Computed values

solute Cl at the asymmetric Σ75 (3 -4 0)/(2 -11 10) interface between two CsCl-type RuAl grains misoriented by 52.2°, lowest arrangement found, 3.0 solute atoms per nm² by DFT (PBEsol) (remark: not checked against measurements; the solute changed the boundary's structure; counted from an added atom in the bulk, though it's lower there on a host's site; a lower structure may exist) -> segregation energy from an interstitial site in bulk RuAl (negative if bound) (mean per solute atom) -4.34 eV